First-principles data

Formula, Symmetry, Case, Theory, Result, measured
monoclinic CuAlCrO₄, "C2/c, No. 15", start: HSE06, spin-polarised G0W0@HSE06, HSE06+G0W0 offset of the lowest empty d level above the conduction band minimum 0.00 eV, -
trigonal SrFe₄O₇, "P3̄1c, No. 163", -, r²SCAN+U, net magnetic moment μ 0.0 μB/atom, -
HfO2, P21/m, no spin, DFT-r2SCAN, ρ_calc 10.06 g cm⁻³; atomisation energy per atom 7.79 eV per atom, "HfO2 (phase not stated): density = 10 g/cm³, cohesive energy = 7.815 eV per atom (heats of formation)"
tetragonal BaCoZnAs₂, "I4̄m2, No. 119", "u: 5.9, j: 0.75, double counting: fixed, bands: r2scan, kelvin: 600", "r²SCAN+DMFT at 600 K with U = 5.9 eV, J = 0.75 eV and a fixed double counting, paramagnetic", paramagnetic DMFT band gap 0.0 eV; maximum single-axis long-lived local moment of the paramagnetic phase from DMFT 0.81 μB; maximum DMFT instantaneous local moment √⟨m_z²⟩ 1.59 μB, -
trigonal BeAl₃₆F₃₇, "P3, No. 143", no spin, DFT-r2SCAN, atomic volume 13 Å³/atom, -
cubic HfTi, "Pm3̄m, No. 221", -, DFT-PBEsol, modulus of rigidity (G) 12 GPa; Young's modulus 36 GPa, -
rhombohedral scandium(III) telluride (Sc₂Te₃), "R3̄c, No. 167", -, "diffusion Monte Carlo on cohesion (with LDA's fixed nodes, against r²SCAN+rVV10)", DMC correction to the cohesive energy -0.28 eV per atom, -
cubic Ca₆ZrSi₄, "P4̄3m, No. 215", -, DFT-HSE06, calculated energy band gap 1.4 eV, -